Q: What does PBEsol+DMFT give for MgCd2CoO4 [R3m] (remark: not the ground state)?
A: The highest long-lived on-site d-electron moment in the paramagnetic (PM) phase is 2.864 μB and the instantaneous d-shell moment (maximum over sites) is 2.887 μB.

Q: What does PBEsol+DMFT give for CuWSe4 [P2/c]?
A: The highest long-lived on-site d-electron moment in the paramagnetic (PM) phase is 0.005 μB, the instantaneous d-shell moment (maximum over sites) is 0.295 μB and the mass enhancement factor is 1.000.

Task: estimate the PBEsol+DMFT result for MgTi2Pt2 [Immm].
Answer: highest long-lived on-site d-electron moment in the paramagnetic (PM) phase 0.392 μB, instantaneous d-shell moment (maximum over sites) 1.662 μB and mass enhancement factor 1.377

Q: What does PBEsol+DMFT give for CoB [Cmcm] (+3.38% shear strain between [010] and [100])?
A: The highest long-lived on-site d-electron moment in the paramagnetic (PM) phase is 0.095 μB, the instantaneous d-shell moment (maximum over sites) is 1.410 μB and the mass enhancement factor is 1.317.

Task: estimate the PBEsol+DMFT result for MnAl2 [P4/mmm] (on the lattice of MnGa2).
Answer: highest long-lived on-site d-electron moment in the paramagnetic (PM) phase 1.265 μB, instantaneous d-shell moment (maximum over sites) 2.255 μB and mass enhancement factor 2.756

Task: estimate the PBEsol+DMFT result for δ-TiN.
Answer: highest long-lived on-site d-electron moment in the paramagnetic (PM) phase 0.097 μB, instantaneous d-shell moment (maximum over sites) 1.426 μB and mass enhancement factor 1.184

Task: estimate the PBEsol+DMFT result for PdPtSe2 [Pmmm].
Answer: highest long-lived on-site d-electron moment in the paramagnetic (PM) phase 0.021 μB, instantaneous d-shell moment (maximum over sites) 0.796 μB and mass enhancement factor 1.015

Q: What does PBEsol+DMFT give for FeCo4Mn [P6/mmm] (+1.2% uniaxial strain along [0001])?
A: The highest long-lived on-site d-electron moment in the paramagnetic (PM) phase is 1.837 μB, the instantaneous d-shell moment (maximum over sites) is 2.734 μB and the mass enhancement factor is 2.185.

Task: estimate the PBEsol+DMFT result for zinc-blende CuO (+2.4% uniaxial strain along [110]).
Answer: highest long-lived on-site d-electron moment in the paramagnetic (PM) phase 0.934 μB and instantaneous d-shell moment (maximum over sites) 0.972 μB

Q: What does PBEsol+DMFT give for FeRh2In [R-3m] (remark: not the ground state)?
A: The highest long-lived on-site d-electron moment in the paramagnetic (PM) phase is 3.051 μB and the instantaneous d-shell moment (maximum over sites) is 3.163 μB.

Task: estimate the PBEsol+DMFT result for V2ZnN [R-3m] (on the lattice of Ti2ZnN).
Answer: highest long-lived on-site d-electron moment in the paramagnetic (PM) phase 0.329 μB, instantaneous d-shell moment (maximum over sites) 1.921 μB and mass enhancement factor 1.421

Task: estimate the PBEsol+DMFT result for cubic MnZrF6 (+0.5% biaxial strain in the (001) plane).
Answer: highest long-lived on-site d-electron moment in the paramagnetic (PM) phase 4.918 μB and instantaneous d-shell moment (maximum over sites) 4.926 μB

Q: What does PBEsol+DMFT give for L10 VPt?
A: The highest long-lived on-site d-electron moment in the paramagnetic (PM) phase is 0.344 μB, the instantaneous d-shell moment (maximum over sites) is 1.943 μB and the mass enhancement factor is 1.396.

Task: estimate the PBEsol+DMFT result for MnNb [Pm-3m].
Answer: highest long-lived on-site d-electron moment in the paramagnetic (PM) phase 0.113 μB, instantaneous d-shell moment (maximum over sites) 1.848 μB and mass enhancement factor 1.250

Q: What does PBEsol+DMFT give for Mn2FeAl [P4/mmm] (on the lattice of Mn2FeGa)?
A: The highest long-lived on-site d-electron moment in the paramagnetic (PM) phase is 1.968 μB and the instantaneous d-shell moment (maximum over sites) is 2.657 μB.

Task: estimate the PBEsol+DMFT result for FeAlH6 [R-3].
Answer: highest long-lived on-site d-electron moment in the paramagnetic (PM) phase 1.157 μB and instantaneous d-shell moment (maximum over sites) 1.689 μB